Crystal  Case  Functional  Remark  Vacuum level difference between the polar faces (positive minus negative) [eV]
unsupported (111) nanosheet comprising 5 cationic layers of orthorhombic Pca21-HfO2  c as the polar axis, biaxial strain of +3%, OH⁻/H⁺ adsorbed on the positive/negative polar surfaces, 1 each per 48 Å²  LDA on r²SCAN+rVV10 geometries  not checked against measurements; sensitive to the arrangement of H  0.78
unsupported (011) nanosheet comprising 8 cationic layers of orthorhombic Pca21-Hf0.5Zr0.5O2  [001] polar axis, Hf and Zr on alternating atomic planes, H2O adsorbed on both surfaces at 5 per 37 Å² each  LDA on r²SCAN+rVV10 geometries  not checked against measurements; some molecules are loosely bound and turn easily; sensitive to the arrangement of H  -2.59
unsupported (001) nanosheet comprising 3 cationic layers of orthorhombic Pca21-ZrO2  polar axis ∥ c, H2O adsorbed on both sides (2 per side per 27 Å² cell), the positive side losing 1 H⁺ per cell to the negative side  r²SCAN+rVV10  not checked against measurements; sensitive to the arrangement of H  0.32